Computed values

Within r2SCAN ΔSCF on r2SCAN+rVV10 geometries, an O atom (bonded to O and Si of the surface) of adsorbed atomic O on α-quartz SiO2(10-10) with 7.6 vicinal silanols per nm² (coverage 0.76 per nm²) (remark: its lab check passed, but had no case like this; at best metastable, as a reacted form is lower; a bond of the surface opens; less sure, as electrons probably drifted into a level that the hole pulls down) is found to have an O 1s binding energy (referenced to the vacuum level of the adsorbate-free surface, calibrated to one measured line) of 539.19 eV, a ΔBE(O 1s) vs. the substrate peak of 1.08 eV and a relaxation contribution to the O 1s chemical shift with respect to the substrate peak of -0.33 eV.
Within r2SCAN ΔSCF on r2SCAN+rVV10 geometries, an O atom (in C4H11O3Si; bonded to C and Si, and to Hf of the surface; one of 2 alike) of the adsorbed product of the step O-Si(OEt)3* + H2O → O-Si(OH)(OEt)2* + EtOH (earlier: Si(OEt)4 binds at O-H and loses OEt as EtOH) on hydroxylated monoclinic HfO2(-111) surface (2.3 terminal OH/nm², 2.3 bridging OH/nm²) (0.76 nm⁻² coverage) (remark: its lab check passed, but had no case like this; the product may have lower forms) is found to have an O 1s binding energy (referenced to the vacuum level of the adsorbate-free surface, calibrated to one measured line) of 537.25 eV, a ΔBE(O 1s) vs. the substrate peak of 2.05 eV, an O 1s BE shift from the substrate line (initial-state part only) of 1.03 eV and a relaxation contribution to the O 1s chemical shift with respect to the substrate peak of 1.02 eV.